Relaxed structures from a DFT study of a free-standing (101) film of 8 cation layers cut from non-polar orthorhombic (Pbcn) Hf0.5Zr0.5O2; indexed on a 4.9 × 5.7 × 5.2 Å cell, Hf and Zr in alternate planes, with 2 H2O taken up on each face per 41 Å² cell

They can include metastable forms, forms that only their symmetry keeps from distorting, and reference structures, such as a clean host or a free molecule. Many lattices were held, and may come from another functional. Learned potentials proposed many of the starting structures, and made any amorphous part.

A film (8 H, 8 Hf, 36 O and 8 Zr atoms), relaxed in r2SCAN+rVV10:
60
Lattice="5.6945 0 0 0 7.185 0 0 0 31.9" pbc="T T F"
H 1.639 5.605 7.019
H 1.483 2.893 7.612
O 1.535 5.014 7.766
O 1.607 2.016 8.001
H 3.162 0.054 8.575
H 3.483 3.867 8.947
O 2.738 7.116 9.431
Zr 1.283 5.333 9.724
O 5.686 6.928 9.653
Hf 1.002 1.529 9.814
O 3.256 4.153 9.841
O 0.385 3.551 9.982
O 5.062 1.607 11.199
O 2.341 1.595 11.304
Hf 3.908 7.12 11.268
Zr 4.49 3.542 11.457
O 2.198 5.815 11.59
O 5.087 5.517 11.796
O 0.544 3.449 12.884
O 3.376 3.374 13.126
Hf 1.05 5.416 13.238
O 3.514 0.417 13.282
Zr 1.783 1.867 13.293
O 0.639 0.224 13.591
O 5.15 5.348 14.695
O 2.298 5.19 14.831
Zr 4.622 0.179 14.96
Hf 3.942 3.749 15.06
O 5.183 2.158 15.328
O 2.338 2.267 15.258
O 0.574 0.068 16.482
O 3.42 7.092 16.602
Zr 1.761 5.639 16.776
Hf 1.067 2.029 16.863
O 3.428 4.185 16.988
O 0.573 4.019 17.124
O 5.094 1.946 18.232
O 2.23 1.764 18.515
Hf 3.895 0.34 18.554
Zr 4.639 3.96 18.601
O 2.364 6.015 18.747
O 5.194 5.962 18.945
O 0.678 3.853 19.956
O 3.554 3.575 20.284
Hf 1.147 5.808 20.349
O 3.459 0.675 20.53
Zr 1.814 2.271 20.558
O 0.733 0.572 20.735
O 5.313 5.779 21.838
O 2.426 5.249 21.944
Zr 4.736 0.691 22.064
O 5.677 2.533 22.19
Hf 4.335 4.069 22.174
O 2.945 2.311 22.454
H 2.14 5.532 22.822
H 2.486 2.176 23.289
O 4.111 0.158 23.862
O 4.075 4.444 24.112
H 4.176 6.446 24.227
H 3.929 3.894 24.881

A film (8 H, 8 Hf, 36 O and 8 Zr atoms), relaxed in r2SCAN+rVV10:
60
Lattice="5.6945 0 0 0 7.185 0 0 0 31.7" pbc="T T F"
H 1.623 5.605 7.004
H 1.467 2.889 7.599
O 1.524 5.016 7.753
O 1.591 2.013 7.989
H 3.15 0.057 8.568
H 3.467 3.86 8.935
O 2.724 7.116 9.423
O 5.672 6.927 9.64
Zr 1.269 5.332 9.71
Hf 0.986 1.529 9.803
O 3.24 4.148 9.828
O 0.369 3.552 9.97
O 5.043 1.609 11.184
O 2.32 1.592 11.296
Hf 3.891 7.122 11.26
Zr 4.475 3.544 11.444
O 2.183 5.812 11.578
O 5.071 5.517 11.786
O 0.527 3.45 12.874
O 3.361 3.372 13.113
Hf 1.035 5.416 13.225
O 3.498 0.416 13.272
Zr 1.767 1.868 13.284
O 0.623 0.223 13.577
O 5.138 5.348 14.686
O 2.287 5.191 14.815
Zr 4.609 0.179 14.949
Hf 3.931 3.747 15.045
O 2.328 2.265 15.248
O 5.174 2.157 15.314
O 0.564 0.068 16.467
O 3.41 7.091 16.593
Zr 1.75 5.639 16.758
Hf 1.057 2.027 16.854
O 3.414 4.183 16.971
O 0.563 4.018 17.109
O 5.079 1.944 18.214
Hf 3.881 0.342 18.549
O 2.213 1.755 18.51
Zr 4.625 3.958 18.581
O 2.353 6.015 18.735
O 5.179 5.961 18.932
O 0.655 3.845 19.943
O 3.527 3.578 20.253
Hf 1.135 5.796 20.326
O 3.467 0.687 20.531
Zr 1.809 2.273 20.558
O 0.738 0.561 20.723
O 5.295 5.781 21.823
O 2.406 5.238 21.922
Zr 4.764 0.687 22.053
Hf 4.335 4.064 22.148
O 5.693 2.518 22.152
O 2.957 2.286 22.457
H 2.082 5.424 22.811
H 2.493 2.349 23.3
O 4.399 0.16 23.961
O 3.98 4.341 24.065
H 4.126 5.238 24.4
H 4.235 0.755 24.696

A film (8 H, 8 Hf, 36 O and 8 Zr atoms), relaxed in r2SCAN+rVV10:
60
Lattice="5.6945 0 0 0 7.185 0 0 0 31.5" pbc="T T F"
H 0.206 5.854 6.978
H 1.682 2.164 7.184
O 1.02 6.116 7.42
H 1.025 7.127 7.438
O 1.133 1.581 7.717
H 3.28 6.767 8.32
O 2.972 6.539 9.2
O 5.392 4.032 9.308
O 5.657 0.165 9.597
Hf 0.735 2.178 9.633
O 2.224 3.733 9.574
Zr 0.977 5.586 9.696
O 4.634 2.066 10.69
Zr 3.822 3.944 10.81
Hf 3.899 0.187 10.92
O 2.077 1.398 10.946
O 5.07 5.616 11.354
O 2.256 5.702 11.365
O 0.616 3.433 12.437
O 3.342 3.394 12.716
O 3.522 0.511 12.944
Zr 1.744 1.857 12.957
Hf 0.972 5.345 12.954
O 0.59 0.207 13.218
O 5.084 5.347 14.331
O 2.255 5.183 14.501
Zr 4.627 0.213 14.612
Hf 3.895 3.727 14.65
O 2.348 2.261 14.921
O 5.209 2.188 14.957
O 0.586 0.076 16.119
O 3.434 7.1 16.264
Hf 1.077 2.039 16.526
Zr 1.786 5.652 16.456
O 3.455 4.193 16.615
O 0.606 4.029 16.796
O 5.103 1.962 17.875
Hf 3.919 0.353 18.214
O 2.24 1.762 18.173
Zr 4.649 3.984 18.233
O 2.411 6.004 18.42
O 5.232 5.979 18.587
O 0.689 3.861 19.618
O 3.574 3.581 19.929
Hf 1.172 5.81 20.01
O 3.483 0.684 20.188
Zr 1.833 2.282 20.219
O 0.758 0.577 20.386
O 5.335 5.787 21.488
O 2.452 5.251 21.603
Zr 4.764 0.695 21.719
O 0.016 2.535 21.841
Hf 4.366 4.07 21.814
O 2.976 2.318 22.109
H 2.172 5.528 22.484
H 2.52 2.196 22.949
O 4.155 0.165 23.524
O 4.114 4.447 23.754
H 4.218 6.451 23.884
H 3.987 3.891 24.522

A film (8 H, 8 Hf, 36 O and 8 Zr atoms), relaxed in r2SCAN+rVV10:
60
Lattice="5.6945 0 0 0 7.185 0 0 0 31.6" pbc="T T F"
H 2.051 5.185 6.981
H 2.017 1.639 7.088
H 1.441 3.765 7.468
O 1.367 4.783 7.523
O 1.473 2.199 7.647
H 3.605 4.078 8.743
O 2.491 7.072 9.227
O 5.548 6.945 9.293
Hf 1.015 1.473 9.518
O 3.256 4.247 9.623
O 0.4 3.528 9.688
Zr 1.183 5.427 9.706
Hf 3.831 7.112 10.826
O 5.096 1.561 10.911
O 2.382 1.672 10.993
Zr 4.517 3.492 11.186
O 5.193 5.514 11.384
O 2.227 5.761 11.446
O 0.539 3.438 12.618
O 3.398 3.374 12.86
O 3.513 0.423 12.958
Zr 1.814 1.851 12.992
Hf 1.004 5.405 13.04
O 0.636 0.232 13.34
O 5.082 5.364 14.4
O 2.256 5.166 14.599
Zr 4.583 0.215 14.651
Hf 3.911 3.749 14.807
O 2.334 2.246 14.97
O 5.161 2.168 15.074
O 0.552 0.067 16.209
O 3.408 7.088 16.324
Zr 1.744 5.652 16.547
Hf 1.061 2.022 16.584
O 3.409 4.175 16.739
O 0.561 4.016 16.839
O 5.104 1.949 17.97
O 2.233 1.755 18.234
Hf 3.913 0.337 18.268
Zr 4.645 3.962 18.33
O 2.384 6.016 18.496
O 5.219 5.963 18.661
O 0.691 3.85 19.682
O 3.559 3.581 20.015
Hf 1.158 5.799 20.093
O 3.481 0.682 20.246
Zr 1.829 2.263 20.274
O 0.752 0.565 20.475
O 5.314 5.772 21.561
O 2.433 5.252 21.69
Zr 4.747 0.69 21.788
O 5.68 2.532 21.917
Hf 4.338 4.063 21.909
O 2.951 2.304 22.178
H 2.153 5.536 22.569
H 2.488 2.167 23.011
O 4.129 0.16 23.592
O 4.082 4.438 23.847
H 4.193 6.449 23.959
H 3.957 3.887 24.619

A film (8 H, 8 Hf, 36 O and 8 Zr atoms), relaxed in r2SCAN+rVV10:
60
Lattice="5.6945 0 0 0 7.185 0 0 0 31.8" pbc="T T F"
H 0.86 5.125 7.02
H 1.983 1.643 7.228
H 1.421 3.748 7.627
O 1.479 4.767 7.662
O 1.413 2.18 7.785
H 3.625 4.212 8.86
O 5.585 6.928 9.426
O 2.518 7.088 9.414
Hf 1.04 1.468 9.675
O 3.262 4.249 9.751
O 0.42 3.526 9.862
Zr 1.215 5.422 9.866
Hf 3.85 7.111 11.001
O 5.127 1.548 11.064
O 2.419 1.706 11.149
Zr 4.52 3.481 11.323
O 5.203 5.508 11.533
O 2.242 5.756 11.611
O 0.544 3.437 12.774
O 3.418 3.378 13.013
O 3.527 0.425 13.112
Zr 1.825 1.86 13.142
Hf 1.008 5.403 13.197
O 0.65 0.235 13.491
O 5.091 5.37 14.558
Zr 4.598 0.221 14.807
O 2.264 5.164 14.753
Hf 3.922 3.752 14.96
O 2.345 2.25 15.121
O 5.172 2.172 15.232
O 0.566 0.07 16.362
O 3.421 7.092 16.478
Hf 1.073 2.026 16.738
Zr 1.758 5.654 16.701
O 3.423 4.179 16.894
O 0.575 4.019 16.997
O 5.117 1.951 18.125
Hf 3.925 0.34 18.424
O 2.247 1.759 18.387
Zr 4.658 3.964 18.487
O 2.394 6.02 18.651
O 5.23 5.965 18.818
O 0.703 3.853 19.838
O 3.571 3.584 20.171
Hf 1.169 5.802 20.25
O 3.492 0.685 20.4
Zr 1.841 2.265 20.425
O 0.763 0.568 20.631
O 5.325 5.775 21.718
O 2.445 5.257 21.846
Zr 4.756 0.693 21.944
O 5.689 2.534 22.076
Hf 4.348 4.066 22.068
O 2.959 2.307 22.332
H 2.165 5.541 22.725
H 2.494 2.17 23.164
O 4.136 0.161 23.746
O 4.091 4.44 24.005
H 4.201 6.451 24.115
H 3.966 3.894 24.78

A film (8 H, 8 Hf, 36 O and 8 Zr atoms), relaxed in r2SCAN+rVV10:
60
Lattice="5.6945 0 0 0 7.185 0 0 0 30.9" pbc="T T F"
H 0.599 1.752 7.045
H 4.444 5.353 7.001
H 5.397 4.133 7.253
O 5.331 5.122 7.299
O 0.191 2.405 7.621
H 1.474 3.649 8.284
O 1.651 4.28 9.005
O 4.242 0.045 9.128
O 1.11 0.138 9.283
Hf 5.387 1.745 9.523
O 4.6 3.698 9.478
Zr 5.493 5.575 9.585
Hf 2.664 0.072 10.587
Zr 2.839 3.743 10.675
O 3.715 1.834 10.814
O 3.843 5.577 10.949
O 1.103 2.161 10.963
O 1.193 5.525 11.119
O 2.369 0.212 12.665
O 2.493 3.709 12.716
O 5.463 0.244 12.826
O 5.502 3.856 12.914
Zr 0.832 2.05 13.073
Hf 0.79 5.664 13.127
Zr 3.785 0.262 14.193
Hf 3.833 3.836 14.24
O 4.835 2.037 14.431
O 4.834 5.647 14.474
O 2.189 1.972 14.639
O 2.202 5.575 14.601
O 3.461 0.263 16.268
O 3.473 3.791 16.287
O 0.796 0.205 16.446
O 0.861 3.724 16.452
Hf 1.888 1.937 16.702
Zr 1.818 5.582 16.661
Hf 4.814 0.176 17.83
Zr 4.887 3.718 17.768
O 0.129 5.568 17.96
O 0.223 1.937 18.097
O 3.298 1.965 18.226
O 3.156 5.733 18.194
O 4.47 3.911 19.782
O 4.57 0.033 19.929
O 1.806 3.841 19.93
O 1.976 0.349 20.124
Hf 2.842 5.641 20.228
Zr 2.999 2.142 20.319
Hf 0.172 3.834 21.301
Zr 0.281 0.452 21.388
O 1.103 5.673 21.446
O 4.558 2.105 21.617
O 1.403 2.194 21.769
O 4.04 5.125 21.876
H 4.187 5.733 22.621
O 5.472 6.963 23.312
O 0.306 4.228 23.558
H 0.258 5.216 23.635
H 5.072 0.426 23.899
H 1.186 3.967 23.855
